First-principles data

According to PBEsol on rescaled r²SCAN geometries, an extra C atom in amorphous Ta36Si14N50 (mean over cells, without zero-point energy) (remark: not checked against measurements; a cell of the glass isn't fully settled; a most stable site has a host atom moved to another place, and a lower one may have been missed; a learned potential made the glass) has a ΔE_sol per atom at the most stable site, referenced to diamond of 0.03 eV.
According to PBEsol on rescaled r²SCAN geometries, an extra Cl atom in amorphous Ir45Ta55 (in one cell, at the most stable site, with nearby atoms Ta 2.47, Ta 2.53, Ta 2.55, Ir 2.65, Ta 2.70 Å away, without zero-point energy) (remark: not checked against measurements; a most stable site has a host atom moved to another place, and a lower one may have been missed; a learned potential made the glass) has a solution energy E_sol at the lowest-energy site (per atom, referenced to Cl2 gas) of 0.74 eV.
At the RPBE on rescaled r²SCAN geometries level, an extra Cl atom in amorphous Al60Ti40 (in one cell, at the most stable site, with nearby atoms Ti 2.42, Ti 2.45, Ti 2.45, Ti 2.50 Å away, without zero-point energy) (remark: not checked against measurements; a site's energy may be too low, if the glass itself settled; a most stable site has a host atom moved to another place, and a lower one may have been missed; a learned potential made the glass) shows a solution energy E_sol at the lowest-energy site (per atom, referenced to Cl2 gas) of -0.17 eV.
At the r2SCAN level, one sulfur atom introduced into the amorphous Ta4N5 structure (energetically most favourable site in one cell, with tantalum neighbours 2.38, 2.46, 2.53 and 2.90 Å away, ZPVE omitted) (remark: not checked against measurements; a most stable site has a host atom moved to another place, and a lower one may have been missed; a learned potential made the glass) shows a solution energy per atom at the energetically most favourable site, relative to spin-triplet S2(g) of -1.46 eV.
According to r2SCAN, one nitrogen atom introduced into the amorphous Ti35Si22N43 structure (in one cell, at the most stable site, with nearby atoms Si 1.75, Si 1.76, Si 1.77, Ti 2.26 Å away, without zero-point energy) (remark: not checked against measurements; a most stable site has a host atom moved to another place, and a lower one may have been missed; a learned potential made the glass) has a solution energy E_sol at the lowest-energy site (per atom, referenced to N2 gas) of -2.00 eV.
According to PBEsol on rescaled r²SCAN geometries, one carbon atom introduced into the amorphous Ta75Si25 structure (one cell, most favorable site, Ta–2.15/2.16/2.16/2.18/2.23/2.30 Å, ZPE neglected) (remark: not checked against measurements; a learned potential made the glass) has a ΔE_sol per atom at the most stable site, referenced to diamond of -1.77 eV.
According to PBEsol on rescaled r²SCAN geometries, one hydrogen atom introduced into the amorphous W4N structure (no ZPVE, mean of per-cell values) (remark: not checked against measurements; a learned potential made the glass) has a solution energy E_sol at the lowest-energy site (per atom, referenced to H2 gas) of -0.38 eV.
At the RPBE on rescaled r²SCAN geometries level, one hydrogen atom introduced into the amorphous Ru72B28 structure (one model cell, minimum-energy site, neighbouring Ru atoms at 1.88, 1.91, 1.91, 1.97 and 2.29 Å, no ZPE) (remark: the same calculation in r2SCAN missed its lab check on diffusion barriers; a learned potential made the glass) shows a solution energy E_sol at the lowest-energy site (per atom, referenced to H2 gas) of 0.28 eV.
According to r2SCAN, one carbon atom introduced into the amorphous W4N structure (in one cell, at the most stable site, with nearby atoms W 2.14, W 2.14, W 2.17, W 2.26, W 2.29, W 2.42, W 2.43 Å away, without zero-point energy) (remark: not checked against measurements; a learned potential made the glass) has a ΔE_sol per atom at the most stable site, referenced to diamond of -1.09 eV.
According to PBEsol on rescaled r²SCAN geometries, an extra N atom in amorphous Ta4N (in one cell, at the most stable site, with nearby atoms Ta 2.14, Ta 2.15, Ta 2.18, Ta 2.20, Ta 2.27, Ta 2.30 Å away, without zero-point energy) (remark: not checked against measurements; a learned potential made the glass) has a solution energy E_sol at the lowest-energy site (per atom, referenced to N2 gas) of -2.93 eV.
At the RPBE on rescaled r²SCAN geometries level, one oxygen atom introduced into the amorphous W2N structure (no ZPVE, mean of per-cell values) (remark: not checked against measurements; a site's energy may be too low, if the glass itself settled; a cell of the glass isn't fully settled; a most stable site has a host atom moved to another place, and a lower one may have been missed; the glass itself settled at a site, which makes this unsure; a learned potential made the glass) shows a solution energy per atom at the energetically most favourable site, relative to spin-triplet O2(g) of -2.81 eV.
According to PBEsol on rescaled r²SCAN geometries, one hydrogen atom introduced into the amorphous Ru70Ta30 structure (in one cell, at the most stable site, with nearby atoms Ru 1.79, Ru 1.88, Ta 2.11, Ta 2.24 Å away, without zero-point energy) (remark: the same calculation in r2SCAN missed its lab check on diffusion barriers; a learned potential made the glass) has a solution energy E_sol at the lowest-energy site (per atom, referenced to H2 gas) of -0.27 eV.
At the RPBE on rescaled r²SCAN geometries level, an extra He atom in amorphous Ti42Si8N50 (in one cell, at the most stable site, with nearby atoms Ti 2.34, N 2.48, N 2.56, N 2.57, Ti 2.57, N 2.69 Å away, without zero-point energy) (remark: not checked against measurements; a learned potential made the glass) shows a lowest solution energy per atom vs. He gas of 0.61 eV.
According to r2SCAN, an extra F atom in amorphous Cu50Ta50 (in one cell, at the most stable site, with nearby atoms Ta 2.14, Ta 2.15, Ta 2.23, Ta 2.26 Å away, without zero-point energy) (remark: not checked against measurements; a learned potential made the glass) has a solution energy E_sol at the lowest-energy site (per atom, referenced to F2 gas) of -2.66 eV.
According to r2SCAN, one argon atom introduced into the amorphous WSi2 structure (no ZPVE, mean of per-cell values) (remark: not checked against measurements; a site's energy may be too low, if the glass itself settled; a cell of the glass isn't fully settled; a most stable site has a host atom moved to another place, and a lower one may have been missed; a learned potential made the glass) has a lowest solution energy per atom vs. Ar gas of 4.30 eV.
At the RPBE on rescaled r²SCAN geometries level, one boron atom introduced into the amorphous Ta36Si14N50 structure (no ZPVE, mean of per-cell values) (remark: not checked against measurements; the glass itself settled at a site, which makes this unsure; a most stable site has a host atom moved to another place, and a lower one may have been missed; a learned potential made the glass) shows a heat of solution per atom at the most favorable site, relative to α-rhombohedral B of -0.37 eV.
At the PBEsol on rescaled r²SCAN geometries level, one hydrogen atom introduced into the amorphous Cu60Zr40 structure (no ZPVE, mean of per-cell values) (remark: the same calculation in r2SCAN missed its lab check on diffusion barriers; a learned potential made the glass) shows a solution energy E_sol at the lowest-energy site (per atom, referenced to H2 gas) of -0.97 eV.
According to RPBE on rescaled r²SCAN geometries, one boron atom introduced into the amorphous Al60Ti40 structure (in one cell, at the most stable site, with nearby atoms Al 2.18, Al 2.23, Ti 2.34, Ti 2.38, Ti 2.41, Al 2.42, Ti 2.42, Al 2.44 Å away, without zero-point energy) (remark: not checked against measurements; a site's energy may be too low, if the glass itself settled; a most stable site has a host atom moved to another place, and a lower one may have been missed; a learned potential made the glass) has a heat of solution per atom at the most favorable site, relative to α-rhombohedral B of -0.81 eV.